Crystal	Space group	System	Method	Remark	Result
InP (indium phosphide)	-	B–H complex (B_In–H_i), charge +1, C3v symmetry, local vibrational mode: the 3rd highest of 10, a bend or wag of H across its bond to P, 2-fold degenerate	DFT-r2SCAN	-	fractional contribution of the defect's hydrogen atom to the kinetic energy of the mode 0.92; kinetic energy fraction of the mode localized on a P neighbor at 1.42 Å from the defect H 0.06
Ge	-	Sb–Si complex (Sb_Ge–Si_Ge), at the measured lattice, charge +1, C3v symmetry, local vibrational mode: the highest of 2, 2-fold degenerate	DFT-r2SCAN	-	fractional contribution of the defect's silicon atom to the kinetic energy of the mode 0.80; largest single-atom fractional contribution to the mode kinetic energy among the 3 Ge neighbors 2.40 Å away from the Si of the defect 0.07; fraction of the mode's kinetic energy on a Ge atom 2.40 Å from the defect's Si atom (2nd largest fraction among 3 such atoms) 0.06; 3rd highest kinetic energy distribution (KED) fraction among the 3 germanium atoms 2.40 Å from the defect's silicon 0.06
molybdenite (MoS2)	P6_3/mmc	N–vacancy complex (N_S–V_S), 2H polytype, at the measured lattice, charge 0, Cs but nearly C3v symmetry, local vibrational mode: the 2nd highest of 3	DFT-r2SCAN	-	fractional contribution of the defect's nitrogen atom to the kinetic energy of the mode 0.92; kinetic energy fraction of the mode localized on a Mo neighbor at 1.93 Å from the defect N 0.05; angle of the mode eigenvector to the crystallographic c axis at the defect's nitrogen atom 87 °
alpha-quartz GeO2	-	Al–H complex (Al_Ge–H_i), charge 0, C1 symmetry, local vibrational mode: the 3rd highest of 6, in a phonon gap	DFT-r2SCAN	-	mode kinetic energy fraction on O at 0.98 Å from the defect's H 0.24; fractional contribution of the defect's hydrogen atom to the kinetic energy of the mode 0.24; fractional contribution of the defect's aluminum atom to the kinetic energy of the mode 0.19; mode kinetic energy fraction on O at 1.72 Å from the defect's Al 0.08; mode kinetic energy fraction on O at 1.73 Å from the defect's Al 0.06; mode kinetic energy fraction on the larger contributor of 2 nearby Ge atoms 0.04
ZnSe (zinc selenide)	-	Al–In complex (Al_Zn–In_Zn), charge 0, Cs symmetry, local vibrational mode: the 3rd highest of 3	DFT-r2SCAN	-	fractional contribution of the defect's aluminum atom to the kinetic energy of the mode 0.67; mode kinetic energy fraction on In at 2.73 Å from the defect's Al 0.07; kinetic energy fraction of the mode localized on a Se neighbor at 2.57 Å from the defect Al 0.03; vibration angle of the defect's Al atom from a ⟨111⟩ direction 7 °
GaN (gallium nitride)	-	B–N complex (B_Ga–N_i), charge +3, Cs symmetry, local vibrational mode: the 10th highest of 13, in a phonon gap	DFT-r2SCAN	-	mode kinetic energy fraction on N at 1.45 Å from the defect's B 0.39; fractional contribution of the defect's boron atom to the kinetic energy of the mode 0.22; fractional contribution to the mode kinetic energy from the greater contributor of 2 nitrogen atoms 1.32 Å from the defect's nitrogen 0.11; fractional contribution to the mode kinetic energy from the lesser contributor of 2 nitrogen atoms 1.32 Å from the defect's nitrogen 0.10; mode kinetic energy fraction on N at 1.46 Å from the defect's B 0.04; angle of the mode eigenvector to the crystallographic c axis at the defect's boron atom 88 °
4H-SiC	P6_3mc	C–S complex (C_Si–S_C), 4H polytype, charge +1, Cs symmetry, local vibrational mode: the only one, mostly of atoms other than the defect's C, in a phonon gap	DFT-r2SCAN	-	modal kinetic energy fraction (one C at 1.58 Å from the defect C) 0.29; modal kinetic energy fraction (one C at 1.57 Å from the defect C) 0.28; modal kinetic energy fraction (one C at 1.59 Å from the defect C) 0.23
hexagonal La2O3	P-3m1	Si on La's site next to Zr on La's site, charge +2, C1 but nearly Cs symmetry, local vibrational mode: the 3rd highest of 4 found about its light atoms, mainly a stretch of O-Si	DFT-r2SCAN	-	mode kinetic energy fraction on O at 1.67 Å from the defect's Si 0.59; fractional contribution of the defect's silicon atom to the kinetic energy of the mode 0.17; mode kinetic energy fraction on O at 1.66 Å from the defect's Si 0.14; mode kinetic energy fraction on O at 1.64 Å from the defect's Si 0.07
monoclinic ZrO2	P21/c	Si on Zr's site next to Si on Zr's site, charge 0, C1 symmetry, local vibrational mode: the 2nd highest of 3	DFT-r2SCAN	-	proportion of the vibrational mode's kinetic energy carried by the defect Si with the smaller separation from its closest O 0.37; fraction of the mode's kinetic energy on an O atom 1.65 Å from the defect's Si (larger fraction of 2 such atoms) 0.21; mode kinetic energy fraction on O at 1.67 Å from the defect's Si 0.21; mode kinetic energy fraction on O at 1.66 Å from the defect's Si 0.06; mode kinetic energy fraction on O at 1.65 Å from the defect Si atom (lower value of 2 such neighbors) 0.04; mode kinetic energy fraction on O at 1.76 Å from the defect's Si 0.02
monoclinic HfO2	P2_1/c	Si–W complex (Si_Hf–W_Hf), charge 0, C1 symmetry, local vibrational mode: the 2nd highest of 2, mainly a stretch of O-Si	DFT-r2SCAN	may lie within the host's longitudinal optical band	mode kinetic energy fraction on O at 1.66 Å from the defect's Si 0.59; fractional contribution of the defect's silicon atom to the kinetic energy of the mode 0.24; mode kinetic energy fraction on O at 1.72 Å from the defect's Si 0.04
GaAs (gallium arsenide)	-	Ga–Li complex (Ga_As–Li_i), charge 0, Cs but nearly C3v symmetry, local vibrational mode: the highest of 4, mainly a stretch of Ga-Li	DFT-r2SCAN	-	fractional contribution of the defect's lithium atom to the kinetic energy of the mode 0.86; kinetic energy fraction of the mode localized on a Ga neighbor at 2.49 Å from the defect Li 0.09; vibration angle of the defect's Li atom from a ⟨111⟩ direction 6 °
cubic Y2O3	Ia-3	Al–O complex (Al_Y–O_i), charge -2, C1 symmetry, local vibrational mode: the 5th highest of 5	DFT-r2SCAN	may lie within the host's longitudinal optical band	fractional contribution of the defect's oxygen atom to the kinetic energy of the mode 0.24; fractional contribution to the mode kinetic energy from the greater contributor of 2 oxygen atoms 2.55 Å from the defect's oxygen 0.13; mode kinetic energy fraction on O at 2.62 Å from the defect's O 0.12; fractional contribution to the mode kinetic energy from the lesser contributor of 2 oxygen atoms 2.55 Å from the defect's oxygen 0.10; mode kinetic energy fraction on O at 1.83 Å from the defect's Al 0.09; vibration angle of the defect's O atom from a ⟨110⟩ direction 12 °
beta-Ga2O3	-	Ti–H complex (Ti_Ga–H_i), charge +1, at a 6-fold site of Ga, C1 symmetry, local vibrational mode: the 2nd highest of 2, a bend or wag of H across its bond to O	DFT-r2SCAN	-	fractional contribution of the defect's hydrogen atom to the kinetic energy of the mode 0.95; mode kinetic energy fraction on O at 0.98 Å from the defect's H 0.03